Computed values

## zinc blende gallium(III) phosphide, Zn at the Ga position, charge state -1, free-carrier scattering neglected, defect concentration 1 × 10²⁰ cm⁻³
PBEsol (partly with r2SCAN force constants) + T-matrix and Boltzmann transport results
remark: the same calculation in r2SCAN missed its lab check on dopants that give free carriers
mode-averaged phonon scattering rate at 0.5 THz due solely to defect-induced mass disorder: 4.3e-05 ns⁻¹
mode-averaged phonon scattering rate at 1 THz due solely to defect-induced mass disorder: 0.00080 ns⁻¹
mode-averaged phonon scattering rate at 1.5 THz due solely to defect-induced mass disorder: 0.0054 ns⁻¹
mode-averaged phonon scattering rate at 2 THz due solely to defect-induced mass disorder: 0.029 ns⁻¹
mode-averaged phonon scattering rate at 3 THz due solely to defect-induced mass disorder: 0.46 ns⁻¹